Simulation summary

Calculations on a ZnBe2V2O8(0001) slab (P-3) with DFT-r2SCAN yield a surface energy of 0.68 J/m^2. With DFT-r2SCAN, we obtain for an AgTe3(11-26) slab (R-3m) a surface energy of 0.10 J/m^2. With DFT-r2SCAN, we obtain for a CaO(0001) slab (P6_3/mmc) a surface energy of 0.70 J/m^2. Experimentally, CaO (Fm-3m) has a mean surface energy of 1.37 J/m² (296 K, surface enthalpy from heat of dissolution of powder, heat of solution calorimetry). Calculations on a Cs3LiHfO4(001) slab (P2_1/m) with DFT-r2SCAN yield a surface energy of 0.14 J/m^2. With r2SCAN+rVV10, we obtain for a BaSn3S4(110) slab (Pm) a surface energy of 0.47 J/m^2. Calculations on a CsRbCd2MnTe4(010) slab (Ima2) with r2SCAN+rVV10 yield a surface energy of 0.32 J/m^2. With DFT-PBEsol, we obtain for an YbNiC2(102) slab (Amm2) a surface energy of 1.57 J/m^2. Calculations on the (11-2) surface of CsInSb4 (C2) with r2SCAN+rVV10 (remark: may be polar) yield a surface energy of 0.38 J/m^2. With r2SCAN+rVV10, we obtain for a TlNbI3BrCl2(111) slab (P1) a surface energy of 0.10 J/m^2. Calculations on a Cs2LuGaO4(001) slab (P1) with DFT-r2SCAN (remark: may be polar) yield a surface energy of 0.73 J/m^2. With DFT-r2SCAN, we obtain for a LaWB4(100) slab (Pbam) a surface energy of 2.14 J/m^2. With DFT-r2SCAN, we obtain for a Hg3CdO4(100) slab (P-43m) a surface energy of 0.53 J/m^2. With DFT-r2SCAN, we obtain for a GaAlO3(010) slab (Pna2_1) a surface energy of 1.67 J/m^2. Calculations on the (001) surface of Sc3Al8Ge (Pmmm) with DFT-r2SCAN yield a surface energy of 1.26 J/m^2. Calculations on the (50-1) surface of Cd2In6Sn2AsP9 (C2) with r2SCAN+rVV10 yield a surface energy of 0.87 J/m^2. Calculations on a baddeleyite-type NbON(011) slab with r2SCAN+rVV10 yield a surface energy of 1.92 J/m^2. Calculations on the (3-1-21) surface of Cs2NaP3O9 (R3) with DFT-r2SCAN (remark: perhaps lowered by a distortion) yield a surface energy of 0.28 J/m^2. Calculations on a Sc7Ti2TaN10(0001) slab (P6_3/mmc) with DFT-r2SCAN yield a surface energy of 3.32 J/m^2. Calculations on a Ru3RhSb9Te3(02-21) slab (R3) with DFT-r2SCAN (remark: may be polar) yield a surface energy of 0.86 J/m^2. Calculations on a HfZrN(310) slab (Cmmm) with DFT-r2SCAN yield a surface energy of 1.98 J/m^2. Calculations on the (10-14) surface of Nb4As3Se (P-6m2) with DFT-PBEsol yield a surface energy of 1.88 J/m^2. Calculations on a CaGa2O4(130) slab (Pnma) with DFT-PBEsol yield a surface energy of 0.93 J/m^2. Calculations on a ScTc2SiC(001) slab (Cmcm) with DFT-r2SCAN yield a surface energy of 2.36 J/m^2. Calculations on a PSe(10-6) slab (P2_1/c) with r2SCAN+rVV10 yield a surface energy of 0.14 J/m^2.